Si(OSiH<sub>3</sub>)<sub>2</sub>(CH<sub>3</sub>)-OSiH<sub>3</sub> + H2O reaction (aqueous, HF-assisted, Si-O cleavage, low-k OSG cluster model), microsolvated by 3 extra waters, 1 mol/L etchant, associative route, not the most favorable path found | ωB97M-V/C-PCM//B3LYP-D4 (remark: this method missed its lab check) | largest free energy barrier at 25 °C measured from the reactants or any preceding minimum 112.7 kJ mol⁻¹
reaction HCOOH* → HCO* + OH* on Ru(0001) precovered with 1.3 (EtCp) per nm², 1.59 nm² of surface per periodic cell | RPBE//rev-vdW-DF2 (remark: not checked against measurements; an adsorbed state may be short-lived) | energy change of the surface reaction, each species adsorbed on its own -0.16 eV